compound & space group & case & functional & conduction band minimum below the vacuum level [eV] \\
\hline
trigonal GaAl2Sb3 & #156 & (11-20) surface plane, 6.6 Å film & DFT (PBE) & 4.73 \\
monoclinic SnGeSi & #8 & (010) surface plane, 4.2 Å film, hydrogen-capped & HSEsol & 2.90 \\
ordered Ga0.6Al0.4Sb & - & (11-20) film, about 9 Å thick ({110} on the underlying cubic axes) & HSE06@PBE & 3.72 \\
rhombohedral AgGaNBr & #160 & (11-20) surface plane, 6.7 Å film & hybrid DFT (HSE06) & 4.49 \\